HgP2 in P63/mmc by Boltzmann transport at a constant relaxation time (r²SCAN's bands fitted to HSE06's, with spin-orbit coupling) → complexity factor with 10²¹ holes per cm³ at 600 K 14.1